CFBr3 was studied in Quantum ESPRESSO (B86bPBE-XDM), where its E$_{lattice}$ equals 41.6 kJ/mol, its V$_{m}$ equals 78.9 cm³/mol and its mass per unit volume equals 3.43 g/cm³. CBr$_{2}$(CH$_{3}$)(CN) as modeled was studied in VASP (PBE-TS), where its E$_{lattice}$ equals 64.5 kJ/mol and its V$_{m}$ equals 90.4 cm³/mol. CH$_{2}$ClI as modeled was studied in Quantum ESPRESSO (B86bPBE-XDM), where its E$_{lattice}$ equals 53.2 kJ/mol. CF$_{2}$BrI as modeled was studied in r2SCAN-D4, where its E$_{lattice}$ equals 42.0 kJ/mol and its V$_{m}$ equals 73.7 cm³/mol. Within VASP (vdW-DF2), GeHI$_{2}$(CN) as modeled is found to have an E$_{lattice}$ of 85.9 kJ/mol and a V$_{m}$ of 105 cm³/mol. CH$_{3}$Cl as modeled was studied in r2SCAN-D4, where its E$_{lattice}$ equals 34.1 kJ/mol, its V$_{m}$ equals 35.0 cm³/mol and its mass per unit volume equals 1.44 g/cm³. Within Quantum ESPRESSO (B86bPBE-XDM), SnHCl2(CH3) is found to have an E$_{lattice}$ of 77.7 kJ/mol and a V$_{m}$ of 75.6 cm³/mol. Within our DFT code (rVV10), CH2BrI is found to have an E$_{lattice}$ of 76.4 kJ/mol. CHClI$_{2}$ as modeled was studied in VASP (PBE-TS), where its E$_{lattice}$ equals 65.1 kJ/mol and its V$_{m}$ equals 85.7 cm³/mol. CF$_{2}$I(CN) as modeled was studied in r2SCAN-D4, where its E$_{lattice}$ equals 47.5 kJ/mol and its V$_{m}$ equals 72.2 cm³/mol. SiF$_{2}$BrI as modeled was studied in Quantum ESPRESSO (B86bPBE-XDM), where its E$_{lattice}$ equals 39.5 kJ/mol, its V$_{m}$ equals 81.5 cm³/mol and its mass per unit volume equals 3.35 g/cm³. CHFClI as modeled was studied in our DFT code (rVV10), where its E$_{lattice}$ equals 64.1 kJ/mol, its V$_{m}$ equals 61.0 cm³/mol and its mass per unit volume equals 3.18 g/cm³. CH$_{2}$Cl$_{2}$ as modeled was studied in r2SCAN-D4, where its E$_{lattice}$ equals 41.5 kJ/mol and its mass per unit volume equals 1.78 g/cm³. GeF$_{2}$I$_{2}$ as modeled was studied in VASP (PBE-MBD), where its E$_{lattice}$ equals 51.6 kJ/mol. Within our DFT code (PBE-D3), SnHBr(CH$_{3}$)$_{2}$ as modeled is found to have an E$_{lattice}$ of 77.9 kJ/mol and a V$_{m}$ of 82.0 cm³/mol. SiH2I(CN) was studied in Quantum ESPRESSO (B86bPBE-XDM), where its E$_{lattice}$ equals 69.7 kJ/mol and its V$_{m}$ equals 64.9 cm³/mol. Within Quantum ESPRESSO (B86bPBE-XDM), SiH$_{2}$BrI as modeled is found to have an E$_{lattice}$ of 55.5 kJ/mol, a V$_{m}$ of 68.2 cm³/mol and a mass per unit volume of 3.48 g/cm³. Within Quantum ESPRESSO (B86bPBE-XDM), SiH2I(CH3) is found to have an E$_{lattice}$ of 50.1 kJ/mol and a V$_{m}$ of 70.6 cm³/mol.